compound & space group & case & method & result \\
\hline
Fe7Co2 & P-3m1 & (01-12) surface & DFT (r2SCAN) & specific surface energy 2.71 J m-2 \\
Al4MgSiP6 & C222 & - & hybrid DFT (HSE06) & computed Eg (direct) 2.24 eV \\